Mg₃Zn₂CdO₆ (Pm), -1.6% [010] uniaxial strain
functional: r²SCAN
a: 5.723 Å
b: 3.223 Å
lattice constant c: 8.109 Å
D_calc: 4.576 g cm⁻³
mean NN distance: 1.982 Å
shortest center-to-vertex distance in the Mg coordination polyhedron: 1.945 Å

cubic HfO₂, at p = 6 GPa
functional: r²SCAN
a: 4.999 Å
D_calc: 11.19 g cm⁻³
mean NN distance: 2.165 Å
shortest center-to-vertex distance in the O coordination polyhedron: 2.165 Å
longest O bond length in the first coordination shell: 2.165 Å
ΔV/V0: -2.045 %
lab value: HfO2 (cubic, Fm-3m) at ambient pressure: a = 5.11 Å; HfO2 (fluorite, Fm-3m) at ambient pressure: density = 10.3 g/cm³ (high-temperature phase)

In₃NP₂ (P3m1)
functional: r²SCAN
a: 3.963 Å
lattice constant c: 9.783 Å
D_calc: 5.246 g cm⁻³
mean NN distance: 2.362 Å

NaHF₂ (R3̄m)
functional: GGA-PBEsol
remark: doubtful
a: 3.464 Å
lab value: a = 3.5 Å (F5_1 type)

Ga2PAs (Pmn21), +0.8% uniaxial strain along [010]
functional: GGA-PBEsol
a: 3.925 Å
b: 7.915 Å
lattice constant c: 5.514 Å
D_calc: 4.756 g cm⁻³
mean NN distance: 2.380 Å
shortest center-to-vertex distance in the Ga coordination polyhedron: 2.361 Å

AlBN2 (P3m1), -1.2% uniaxial strain along [0001]
functional: GGA-PBEsol
a: 2.858 Å
lattice constant c: 4.613 Å
D_calc: 3.348 g cm⁻³
mean NN distance: 1.636 Å
shortest center-to-vertex distance in the B coordination polyhedron: 1.508 Å
longest B bond length in the first coordination shell: 1.508 Å

CO2 (C2), -4.5% biaxial strain in the (001) plane
functional: GGA-PBEsol
a: 5.788 Å
b: 9.542 Å
lattice constant c: 4.072 Å
D_calc: 2.806 g cm⁻³
mean NN distance: 1.376 Å
shortest center-to-vertex distance in the C coordination polyhedron: 1.364 Å
lab value: unstrained CO2 (solid, Pa-3): density = 1.563 g/cm³ (dry ice)

BaInCrO4 (P-6)
functional: PBE+U
a: 9.974 Å
lattice constant c: 3.282 Å

HfW2VN2 (P4mm)
functional: LDA
a: 3.062 Å
lattice constant c: 7.489 Å
D_calc: 14.79 g cm⁻³
mean NN distance: 2.119 Å
shortest center-to-vertex distance in the N coordination polyhedron: 1.977 Å
longest N bond length in the first coordination shell: 2.245 Å

Fe9PtSn2 (Cmmm)
functional: GGA-PBEsol
a: 5.247 Å
b: 15.74 Å
lattice constant c: 3.731 Å
D_calc: 10.08 g cm⁻³
mean NN distance: 2.588 Å

TaPt2Te6 (C2/m), at 3 GPa
functional: r2SCAN+D3(BJ)
a: 20.37 Å
b: 3.911 Å
lattice constant c: 5.666 Å
D_calc: 9.835 g cm⁻³
mean NN distance: 2.699 Å
shortest center-to-vertex distance in the Ta coordination polyhedron: 2.748 Å

Hg2Zn2S3Se (P3m1)
functional: r²SCAN
a: 4.034 Å
lattice constant c: 13.37 Å
D_calc: 6.231 g cm⁻³
mean NN distance: 2.441 Å